Calculated properties

Zn₅CoRh₂ [P1̄] | DFT (PBE) | a: 4.943 angstrom | b-axis lattice constant: 6.506 angstrom | cell parameter along the c axis: 7.732 angstrom
CSi₂ [Cm] | DFT (PBE) | DOS near EF (about ±0.4 eV): 0.242 states/eV per atom